Calculated properties

Formula	Case	Functional	Remark	E$_{seg}$,min (bulk interstitial reference in CuAl$_2$, negative = bound) [eV]
interstitial C at the coincidence interface of Al-terminated θ-CuAl2(001) with O-terminated α-quartz SiO2(0001)	one solute atom per 1.08 nm², matched at 3:5 surface cells, rotated by 15°, SiO2 strained by 3.5% and -0.4%	PBEsol	not checked against measurements; an idealized interface, with no sites tried inside the SiO2; the partner has distorted	-0.92
interstitial B at the (112)[1-10] symmetric tilt grain boundary in θ-CuAl2	one solute atom per 0.83 nm²	r²SCAN	not checked against measurements	-0.01
interstitial N at the metastable form of the coincidence interface of Al-terminated θ-CuAl2(001) with Ta-terminated WC-type TaN(0001)	A = 1.08 nm² per solute, coincidence lattice of 3:15 surface meshes, azimuthal rotation 15°, TaN strained by 0.1% and -3.7%	RPBE	not checked against measurements; an idealized interface, with no sites tried inside the TaN; the clean interface may be only metastable	-0.51
interstitial F at the coincidence interface of Al-terminated θ-CuAl2(001) with two sheets of graphene	one solute atom per 1.08 nm², matched at 3:20 surface cells, rotated by 15°, graphene strained by 3.5% and -0.4%	RPBE+D4	not checked against measurements; an idealized interface, with no sites tried inside the graphene	-1.53
interstitial N at the coincidence interface of Al-terminated θ-CuAl2(001) with Ti(0001)	area per solute 1.08 nm², surface cell ratio 3:15, relative rotation 15°, residual Ti strain 0.1% / -3.6%	r²SCAN	not checked against measurements; an idealized interface, with no sites tried inside the Ti; the partner has distorted; the host has moments that may be an artifact; the interface was relaxed in a higher electronic state	-1.91
interstitial N at the coincidence interface of Al-terminated θ-CuAl2(001) with TiN(001)	A = 0.72 nm² per solute, coincidence lattice of 1:4 surface meshes, azimuthal rotation 0°, TiN strained by 0.3% and 0.3%	PBEsol	not checked against measurements; an idealized interface, with no sites tried inside the TiN	-0.07